Relaxed structures from a DFT study of F on O's site next to In on Ga's site in Ga2O3 (C2/m); on the Ga site with 6 O at 1.94 to 2.07 Å and the O site with 3 Ga at 1.84 to 1.94 Å

They can include metastable forms, forms that only their symmetry keeps from distorting, and reference structures, such as a clean host or a free molecule. Many lattices were held, and may come from another functional. Learned potentials proposed many of the starting structures, and made any amorphous part.

A supercell with the defect (1 F, 67 Ga, 1 In and 101 O atoms, charge +1), relaxed in r2SCAN:
170
Lattice="-3.3507 -4.5598 -11.2842 -1.3888 -12.1593 5.641 -10.8679 6.0797 -5.6454" pbc="T T T"
Ga -13.506 1.519 -15.263
O -13.036 -4.563 -13.492
O -13.048 -1.518 -13.492
O -13.028 1.527 -13.492
Ga -10.176 -0.011 -12.955
Ga -10.175 -3.051 -12.942
O -9.183 -1.531 -12.652
O -9.18 -4.575 -12.636
Ga -13.412 -6.074 -12.327
Ga -13.398 -3.038 -12.339
Ga -13.387 0.006 -12.334
O -11.503 -6.085 -11.637
O -5.381 -4.566 -11.646
O -11.516 -3.043 -11.642
O -11.509 -0.006 -11.644
O -7.421 -6.085 -10.971
O -13.58 -7.601 -10.934
O -13.582 -4.56 -10.941
O -7.445 -3.06 -10.925
O -13.568 -1.521 -10.938
Ga -11.688 -10.656 -10.262
Ga -11.713 -4.539 -10.257
Ga -11.71 -7.609 -10.247
Ga -5.534 -6.082 -10.244
Ga -5.549 -3.049 -10.243
Ga -11.682 -1.513 -10.243
Ga -11.688 1.518 -10.238
O -9.783 -7.623 -9.851
Ga -8.865 -6.07 -9.874
O -3.638 -6.078 -9.912
O -9.799 -4.533 -9.9
O -9.774 -1.524 -9.903
O -9.787 1.507 -9.911
Ga -8.771 -9.167 -9.658
Ga -8.765 -3.03 -9.608
Ga -8.779 -0.003 -9.624
O -12.045 -12.164 -9.086
O -12.069 -9.141 -9.115
O -5.931 -7.587 -9.07
O -12.068 -6.063 -9.118
O -5.924 -4.57 -9.087
O -12.05 -3.033 -9.084
O -5.92 -1.536 -9.079
O -12.048 -0.001 -9.082
O -12.018 3.047 -9.082
F -8.281 -5.961 -8.034
O -8.309 -12.204 -7.854
O -8.259 -9.256 -7.907
O -8.299 0.019 -7.851
O -8.328 -3.026 -7.822
Ga -5.446 -13.678 -7.305
Ga -5.447 -10.643 -7.311
Ga -11.639 -9.158 -7.338
Ga -5.38 -7.598 -7.312
Ga -11.656 -6.044 -7.34
Ga -5.436 -4.552 -7.319
Ga -11.568 -3.029 -7.315
Ga -5.448 -1.52 -7.307
Ga -11.574 0.004 -7.309
Ga -11.562 3.039 -7.305
O -10.711 -7.589 -7.107
O -10.563 -4.572 -7.055
O -4.446 -12.161 -7.02
O -10.579 -10.638 -7.026
O -4.432 -9.134 -7.021
O -4.425 -6.059 -7.021
O -4.447 -3.036 -7.013
O -10.571 -1.514 -7.014
O -10.571 1.519 -7.014
O -10.565 4.56 -7.028
Ga -8.666 -13.707 -6.684
Ga -8.662 -10.714 -6.685
Ga -2.542 -3.039 -6.684
Ga -8.666 -1.469 -6.685
Ga -8.666 1.531 -6.678
In -8.715 -7.658 -6.649
Ga -8.722 -4.41 -6.552
O -6.776 -13.695 -5.996
O -6.768 -10.657 -5.992
O -12.916 -9.126 -5.993
O -6.698 -7.568 -5.982
O -12.923 -6.062 -5.993
O -6.803 -4.562 -6.036
O -6.781 -1.519 -5.998
O -6.776 1.52 -5.991
O -8.831 -12.188 -5.286
O -8.84 -5.968 -5.297
O -2.696 -4.557 -5.29
O -2.697 -1.519 -5.288
O -8.835 0.013 -5.285
O -8.83 3.04 -5.284
O -8.819 -9.245 -5.212
O -8.844 -2.984 -5.241
Ga -6.937 -12.177 -4.592
Ga -6.92 -9.155 -4.562
Ga -13.061 -7.6 -4.606
Ga -6.904 -6.066 -4.593
Ga -6.924 -3.016 -4.591
Ga -6.943 0.014 -4.597
Ga -6.947 3.037 -4.595
O -5.033 -15.207 -4.265
O -5.033 -12.172 -4.268
O -5.024 -9.124 -4.266
O -11.124 -7.599 -4.326
O -5.014 -6.076 -4.272
O -11.166 -4.54 -4.294
O -5.028 -3.04 -4.276
O -11.176 -1.5 -4.274
O -5.039 -0.002 -4.266
O -11.171 1.531 -4.269
Ga -4.038 -13.687 -3.972
Ga -4.04 -10.651 -3.978
Ga -4.025 -7.603 -3.981
Ga -10.187 -6.056 -3.969
Ga -4.025 -4.557 -3.989
Ga -4.034 -1.516 -3.993
Ga -10.174 0.013 -3.978
Ga -10.161 3.041 -3.981
Ga -10.188 -9.143 -3.947
Ga -10.202 -3.014 -3.947
O -7.31 -7.594 -3.458
O -7.275 -4.545 -3.45
O -7.275 -10.666 -3.419
O -7.299 -1.51 -3.446
O -7.3 1.518 -3.43
O -3.555 -13.68 -2.201
O -3.564 -10.648 -2.204
O -9.695 -9.114 -2.191
O -3.564 -7.604 -2.207
O -9.69 -6.072 -2.212
O -3.555 -4.564 -2.217
O -9.688 -3.033 -2.195
O -3.553 -1.526 -2.224
O -3.561 1.509 -2.213
Ga -6.832 -7.595 -1.676
Ga -6.824 -4.553 -1.668
Ga -6.841 -1.521 -1.682
Ga -6.823 -10.642 -1.644
O -5.835 -12.168 -1.359
O -5.834 -9.114 -1.383
O -5.83 -6.076 -1.393
O -11.958 -4.557 -1.383
O -5.831 -3.03 -1.349
Ga -3.925 -9.122 -1.051
Ga -3.921 -6.086 -1.055
Ga -3.903 -3.051 -1.082
Ga -3.906 -0.004 -1.076
Ga -3.937 -12.162 -1.04
Ga -10.054 -7.594 -1.044
Ga -10.056 -4.557 -1.045
O -2.033 -9.121 -0.363
O -8.167 -7.6 -0.369
O -2.04 -6.076 -0.359
O -8.161 -4.553 -0.366
O -2.032 -3.037 -0.354
O -10.224 -6.084 0.34
O -4.09 -4.553 0.334
O -4.1 -10.633 0.355
O -4.095 -7.6 0.352
Ga -2.216 -10.631 1.045
Ga -2.212 -7.595 1.04
Ga -2.209 -4.558 1.047
O -6.435 -6.105 1.341
O -6.432 -9.128 1.364
Ga -5.433 -10.641 1.657
Ga -5.432 -7.616 1.657
O -2.537 -12.162 2.199
O -2.559 -9.116 2.202
O -2.562 -6.077 2.198
Ga -2.082 -12.159 3.976
